DFT results

Formula	Symmetry	Theory	Result
monoclinic C6H4N2O7	P21	r²SCAN+rVV10	elastic stiffness C46 -4.2 GPa
TlS	R-3m	r²SCAN+rVV10	elastic stiffness C11 73.0 GPa; elastic stiffness C12 48.2 GPa; elastic stiffness C13 38.0 GPa; elastic stiffness C33 59.6 GPa; elastic stiffness C44 15.5 GPa; elastic stiffness C14 -1.6 GPa
β-anhydrous magnesium sulfate	-	r²SCAN	elastic stiffness C44 28.0 GPa; elastic stiffness C55 35.7 GPa; elastic stiffness C66 43.7 GPa
NaLiSe	Pnma	r²SCAN	elastic stiffness C44 28.1 GPa; elastic stiffness C55 23.6 GPa; elastic stiffness C66 22.5 GPa
C6H2O2N2Cl2	P-1	r²SCAN+rVV10	elastic stiffness C11 16.0 GPa; elastic stiffness C12 12.0 GPa; elastic stiffness C13 4.2 GPa; elastic stiffness C22 24.7 GPa; elastic stiffness C23 7.8 GPa; elastic stiffness C33 42.0 GPa
orthorhombic Bi2CaO8Ta	Cmmm	r²SCAN	elastic stiffness C44 52.2 GPa; elastic stiffness C55 71.3 GPa; elastic stiffness C66 28.8 GPa
Ba2ThMg2Bi4	C2/m	r²SCAN+rVV10	elastic stiffness C46 3.1 GPa
Ti2CuSb3	P-4m2	r²SCAN	elastic stiffness C11 163 GPa; elastic stiffness C12 80.8 GPa; elastic stiffness C13 65.1 GPa; elastic stiffness C33 162 GPa; elastic stiffness C44 47.3 GPa; elastic stiffness C66 94.1 GPa
NiAs-type nickel monotelluride	-	r²SCAN	elastic stiffness C11 115 GPa; elastic stiffness C12 38.4 GPa; elastic stiffness C13 21.5 GPa; elastic stiffness C33 96.0 GPa; elastic stiffness C44 28.1 GPa
Y2Pt3CuGa4	P-4m2	r²SCAN	elastic stiffness C11 142 GPa; elastic stiffness C12 119 GPa; elastic stiffness C13 122 GPa; elastic stiffness C33 179 GPa; elastic stiffness C44 38.2 GPa; elastic stiffness C66 27.5 GPa
monoclinic HgSe3Zn2	Cc	r²SCAN+rVV10	elastic stiffness C11 100 GPa; elastic stiffness C12 48.1 GPa; elastic stiffness C13 40.4 GPa; elastic stiffness C22 101 GPa; elastic stiffness C23 40.1 GPa; elastic stiffness C33 105 GPa
monoclinic aluminum orthoniobate	C2/m	r²SCAN	elastic stiffness C11 304 GPa; elastic stiffness C12 136 GPa; elastic stiffness C13 133 GPa; elastic stiffness C22 327 GPa; elastic stiffness C23 120 GPa; elastic stiffness C33 327 GPa
C12H14AgN3O3S	Pc	r²SCAN+rVV10	elastic stiffness C11 37.2 GPa; elastic stiffness C12 13.2 GPa; elastic stiffness C13 27.0 GPa; elastic stiffness C22 32.3 GPa; elastic stiffness C23 13.9 GPa; elastic stiffness C33 34.9 GPa
YSc5P6	C2/m	r²SCAN	elastic stiffness C44 79.6 GPa; elastic stiffness C55 79.3 GPa; elastic stiffness C66 66.8 GPa; elastic stiffness C15 -17.4 GPa; elastic stiffness C25 17.2 GPa; elastic stiffness C35 0.0 GPa
monoclinic Hf2N4NbSc	P2/m	r²SCAN	elastic stiffness C11 469 GPa; elastic stiffness C12 143 GPa; elastic stiffness C13 177 GPa; elastic stiffness C22 491 GPa; elastic stiffness C23 179 GPa; elastic stiffness C33 451 GPa
C12H12Cl2CuN4O10	P-1	r²SCAN+rVV10	elastic stiffness C24 -10.6 GPa; elastic stiffness C25 2.6 GPa; elastic stiffness C26 -2.4 GPa; elastic stiffness C34 -9.3 GPa; elastic stiffness C35 -4.3 GPa; elastic stiffness C36 3.8 GPa
rhombohedral CaP2Sn2	R-3m	r²SCAN+rVV10	elastic stiffness C11 119 GPa; elastic stiffness C12 38.0 GPa; elastic stiffness C13 30.0 GPa; elastic stiffness C33 67.2 GPa; elastic stiffness C44 51.1 GPa; elastic stiffness C14 -21.6 GPa
L12 Pt3Sc	-	r²SCAN	elastic stiffness C11 318 GPa; elastic stiffness C12 169 GPa; elastic stiffness C44 117 GPa
orthorhombic As2AuBa	Cmcm	r²SCAN+rVV10	elastic stiffness C44 24.1 GPa; elastic stiffness C55 23.3 GPa; elastic stiffness C66 32.1 GPa
monoclinic C12H11IN2S	Cc	r²SCAN+rVV10	elastic stiffness C44 2.2 GPa; elastic stiffness C55 7.4 GPa; elastic stiffness C66 7.0 GPa; elastic stiffness C15 -1.7 GPa; elastic stiffness C25 -2.2 GPa; elastic stiffness C35 0.8 GPa
orthorhombic GeTe4Ti	Cmc21	r²SCAN+rVV10	elastic stiffness C11 92.7 GPa; elastic stiffness C12 14.4 GPa; elastic stiffness C13 15.6 GPa; elastic stiffness C22 30.6 GPa; elastic stiffness C23 15.0 GPa; elastic stiffness C33 80.8 GPa
triclinic F8O5Sb6	P1	r²SCAN+rVV10	elastic stiffness C44 6.6 GPa; elastic stiffness C55 11.7 GPa; elastic stiffness C66 8.0 GPa; elastic stiffness C14 -4.1 GPa; elastic stiffness C15 -3.2 GPa; elastic stiffness C16 4.7 GPa
rhombohedral BiF6Ru	R-3	r²SCAN	elastic stiffness C15 -6.2 GPa
rhombohedral CaMg3Ni8	R3m	r²SCAN	elastic stiffness C11 215 GPa; elastic stiffness C12 86.2 GPa; elastic stiffness C13 77.8 GPa; elastic stiffness C33 214 GPa; elastic stiffness C44 57.4 GPa; elastic stiffness C14 -11.6 GPa
triclinic H3S2Tl	P-1	r²SCAN+rVV10	elastic stiffness C11 18.8 GPa; elastic stiffness C12 6.3 GPa; elastic stiffness C13 12.4 GPa; elastic stiffness C22 13.7 GPa; elastic stiffness C23 6.4 GPa; elastic stiffness C33 17.4 GPa
C19H20O4	P1	r²SCAN+rVV10	elastic stiffness C44 11.0 GPa; elastic stiffness C55 5.0 GPa; elastic stiffness C66 3.1 GPa; elastic stiffness C14 -0.1 GPa; elastic stiffness C15 0.6 GPa; elastic stiffness C16 1.9 GPa
cubic Mn2TiW	Fm-3m	r²SCAN	elastic stiffness C11 515 GPa; elastic stiffness C12 131 GPa; elastic stiffness C44 105 GPa
monoclinic Cu2InMg2	C2/m	r²SCAN	elastic stiffness C46 -12.3 GPa
monoclinic CFe2GeSc2Si	Cm	r²SCAN	elastic stiffness C11 238 GPa; elastic stiffness C12 97.8 GPa; elastic stiffness C13 48.2 GPa; elastic stiffness C22 185 GPa; elastic stiffness C23 106 GPa; elastic stiffness C33 206 GPa
orthorhombic C13H12S2	P21212	r²SCAN+rVV10	elastic stiffness C44 5.9 GPa; elastic stiffness C55 8.2 GPa; elastic stiffness C66 7.9 GPa
rhombohedral Co8ScZr3	R3m	r²SCAN	elastic stiffness C11 272 GPa; elastic stiffness C12 109 GPa; elastic stiffness C13 96.2 GPa; elastic stiffness C33 283 GPa; elastic stiffness C44 66.0 GPa; elastic stiffness C14 -19.3 GPa
monoclinic Cu8Zn3	C2/m	r²SCAN	elastic stiffness C46 0.2 GPa